nitrided 4H-SiC/SiO2 stack with (0001) and (000-1) interfaces, O atom (bonded to 2 Si at 1.62 to 1.68 Å with an angle of 118°; 3.1 Å from the defect's centre; 4.0 Å into the amorphous SiO2 from the interface at the Si face (0001) of 4H-SiC) at interstitial H (charge +1; 1.4 Å into the amorphous SiO2 from the interface at the Si face (0001) of 4H-SiC) in a stack by r2SCAN ΔSCF on HSE06 geometries (remark: atoms' shifts narrowly missed their lab check; one small model of the interface) => EB − ⟨EB⟩ for O 1s (average taken inside the amorphous SiO2 without the defect) 0.76 eV
amorphous indium zinc oxide with an atomic In:Zn ratio of 1:1, O atom (neighbours Zn at 1.90 Å (which has 4 O), Zn at 1.96 Å (3 O), In at 2.05 Å (6 O), Zn at 2.29 Å (4 O); 2.52 Å from the defect) at an O vacancy with one H 2.3 Å away (charge -1; as H on metal; the missing O was bonded to 1 In and 3 Zn; the metals nearest to the vacant site are In at 1.9 Å, Zn at 2.0 Å, Zn at 2.2 Å, Zn at 2.2 Å and In at 3.0 Å) by LAK ΔSCF on r2SCAN geometries (remark: not checked against measurements; a learned potential made the glass; it may ionize in a larger cell; metals trap two of the electrons, and in HSE06 such forms are almost never as stable as charge +1; without the cell's charged background, about 0.2 eV higher per unit of positive charge) => EB(O 1s) − ⟨EB(O 1s, defect-free film)⟩ -0.28 eV
cuprite Cu2O, (Zn_Cu + V_O) complex, charge +1, atom: O with 3 Cu at 1.86 to 1.87 Å and 1 Zn at 1.93 Å, 1.9 Å from the defect by HSE06 ΔSCF on r2SCAN geometries (remark: such values missed their lab check) => ΔBE(O 1s) vs. defect-free bulk 0.55 eV
amorphous gallium zinc oxide with an atomic Ga:Zn ratio of 2:1, O atom (neighbours Ga at 1.85 Å (which has 4 O), Ga at 1.91 Å (5 O), Ga at 2.00 Å (4 O); 2.62 Å from the defect) at interstitial H (charge -1; as H on metal; nearest metals Ga at 1.6 Å, Ga at 2.5 Å, Ga at 2.9 Å, Ga at 3.0 Å and Ga at 3.2 Å) by r2SCAN ΔSCF (remark: not checked against measurements; a learned potential made the glass; usually not the lowest form at this charge; without the cell's charged background, about 0.2 eV higher per unit of positive charge) => EB(O 1s) − ⟨EB(O 1s, defect-free film)⟩ -0.03 eV